We ran r²SCAN+rVV10 on Ba3Bi4Mg2 (C2/m) and found that its mean Bader basin volume (Ba) is 30.5 Å³, its mean Bader basin volume (Mg) is 9.0 Å³ and its mean Bader basin volume (Bi) is 55.6 Å³.
When H6IrK2Li (P-3m1) is calculated with r2SCAN, the mean Bader basin volume (K) is 22.8 Å³, the mean Bader basin volume (Li) is 3.5 Å³, the mean Bader basin volume (Ir) is 20.5 Å³ and the mean Bader basin volume (H) is 11.7 Å³.
When FeNi8Si2 (Immm) is calculated with r2SCAN, the nearest neighbours (Ni–Si) is 2.30 Å and the nearest neighbours (Fe–Ni) is 2.40 Å.
When Cs5P3Si (Pnma) is calculated with r²SCAN+SOC, the valence spin splitting is 0.00 meV, the valence spin splitting coefficient α is 0.00 eV Å, the conduction spin splitting is 0.00 meV and the conduction spin splitting coefficient α is 0.00 eV Å.
We ran r2SCAN on AlCaLaRh2 (Imm2) and found that its field gradient Vzz (Ca) is -2.67 ×10²¹ V/m², its field gradient's asymmetry (Ca) is 0.39, its quadrupole coupling size (Ca) is 2.63 MHz, its highest NQR line (Ca) is 0.555 MHz, its field gradient Vzz (La) is -8.74 ×10²¹ V/m² and its field gradient's asymmetry (La) is 0.09.
We ran r2SCAN on I4K2O20U3 (P-1) and found that its bulk over shear modulus is 1.44, its longitudinal sound speed is 3.00 km/s, its transverse sound speed is 1.81 km/s, its mean sound speed is 2.00 km/s, its Debye temperature is 232 K and its minimum lattice thermal conductivity is 0.56 W/(m K).
We ran r2SCAN on SrYbZn2O2S2 (P3m1) and found that its states at the Fermi level per eV per atom of its element (Sr 4d) is 0.001, its states at the Fermi level per eV per atom of its element (Yb 5d) is 0.008, its states at the Fermi level per eV per atom of its element (Yb 4f) is 1.83, its states at the Fermi level per eV per atom of its element (Zn 3d) is 0.00, its states at the Fermi level per eV per atom of its element (O 2p) is 0.005 and its states at the Fermi level per eV per atom of its element (S 3p) is 0.003.
We ran r2SCAN on Ga2Sn2Y3 (Immm) and found that its energy of formation is -0.8 eV per atom.
We ran HSE06 on Cl3InMn (C2/m) and found that its calculated least direct gap is 3.42 eV.
When C-type AlP3O9 (Cc) is calculated with r²SCAN shifted to the HSE06 gap, the refractive index at 589 nm (along b) is 1.59, the refractive index at 589 nm (at 58° from a) is 1.60 and the refractive index at 589 nm (at 21° from c) is 1.60. In experiments on AlP3O9 (amorphous), the refractive index is 1.531 (at 546.1 nm).
When Sn4Te5 (P-3m1) is calculated with HSE06, the calculated band gap with spin-orbit coupling is 0.00 eV.
When NiRhTa2 (P4mm) is calculated with r2SCAN, the absorption of a small sphere in water (400 to 700 nm) is 10 μm²/μm³ and the absorption of a small sphere in water (700 to 1350 nm) is 4.2 μm²/μm³.
When PdS4Ti2 (C2/m) is calculated with r2SCAN, the mean Bader charge (Pd) is 0.38 e, the mean Bader charge (Ti) is 1.76 e and the mean Bader charge (S) is -0.98 e.
We ran r²SCAN+rVV10 on Cl10FeGd6 (P-1) and found that its mean Bader basin volume (Gd) is 18.5 Å³, its mean Bader basin volume (Fe) is 26.5 Å³ and its mean Bader basin volume (Cl) is 32.2 Å³.
When AgAu3 (P6_3/mmc) is calculated with r2SCAN, the energy of formation is 0.0 eV per atom.
We ran r²SCAN+rVV10 on AgAuBaBi2 (P2_1/m) and found that its electrons per atom (filled shells, Ba 5p) is 6.0, its band centre from the Fermi level (filled shells, Ba 5p) is -14.05 eV, its electrons per atom (filled shells, Ag 4d) is 9.8, its band centre from the Fermi level (filled shells, Ag 4d) is -5.06 eV, its electrons per atom (filled shells, Au 5d) is 9.7 and its band centre from the Fermi level (filled shells, Au 5d) is -4.57 eV.